Computed values

crystal & case & functional & remark & Ea relative to separately adsorbed reactants [eV] \\
\hline
reaction Ti(CH3)* + H* → Ti* + CH4* on Si-terminated C54-TiSi2(111) & - & optB88-vdW//rev-vdW-DF2 & the same calculation in rev-vdW-DF2 missed its lab check; the saddle is only one stage's, and another may be higher; DFT didn't follow the whole path & 0.43 \\
CCHCHO* + O* → CCHCO* + OH* on Ir(111) & - & r2SCAN+rVV10//rev-vdW-DF2 & the same calculation in rev-vdW-DF2 missed its lab check & 2.11 \\
the reaction Ru(C2H5)Cp(CO)2* + O* → Ru(cyclo[CCHCHCHCH])(C2H5)(CO)2* + OH* on Ru(10-11) & - & rev-vdW-DF2 & this method missed its lab check; a lower minimum lies just before the saddle & 0.71 \\
the reaction Al(CH3CH(CH2)CH3)3Cl* + Ni(tmeda)Cl* → Ni(CH3CH(CH2)CH3)(tmeda)Cl* + Al(CH3CH(CH2)CH3)2Cl* on Al/Ni-terminated NiAl(110) & tmeda: tetramethylethylenediamine & rev-vdW-DF2 & this method missed its lab check; only an estimate, as no saddle converged; further bonds break past the saddle & 2.17 \\
the reaction H2* + Br* → HBr* + H* on Si-terminated tetragonal MoSi2(112) & - & RPBE//rev-vdW-DF2 & - & 1.13 \\
the reaction cyclo[C(CHCH3)CHCHCHCHCH]* + O* → cyclo[C(CHCH2)CHCHCHCHCH]* + OH* on Mo(321) & - & RPBE//rev-vdW-DF2 & - & 1.27 \\
CH3N(C)CHCN(CH)CH3* + O* → CH3N(C)CHCN(C)CH3* + OH* on Co(0001) & - & optB88-vdW//rev-vdW-DF2 & the same calculation in rev-vdW-DF2 missed its lab check & 1.09 \\
the reaction 2 NH2* → NH3* + NH* on N/Ti-terminated TiN(100) & - & r2SCAN+rVV10//rev-vdW-DF2 & the same calculation in rev-vdW-DF2 missed its lab check; the top lies below the separated reactants or products & 0.40 \\
surface step Al(CH3)2ClI* + TiI3* → Ti(CH3)I3* + Al(CH3)ClI* on the aluminum-terminated (110) face of Al3Ti & - & RPBE//rev-vdW-DF2 & only an estimate, as no saddle converged & 1.15 \\
step in which surface-bound Al(CH3CH(CH2)CH3)2 and ScCl3 react to leave Al(CH3CH(CH2)CH3)2Cl and ScCl2 bound to the (111) face of Al3Sc terminated by aluminum and scandium & - & RPBE//rev-vdW-DF2 & - & 1.18 \\
the reaction CH3C(O)NCH* + O* → CH3C(O)NC* + OH* on Rh(111) & - & r2SCAN+rVV10//rev-vdW-DF2 & the same calculation in rev-vdW-DF2 missed its lab check; the slab's lower magnetic state isn't used & 1.61 \\
SiCH3(a) + H(a) → CH4(a) + Si(a) on Cu(111) & - & r2SCAN+rVV10//rev-vdW-DF2 & the same calculation in rev-vdW-DF2 missed its lab check; only an estimate, as no saddle converged & 2.05 \\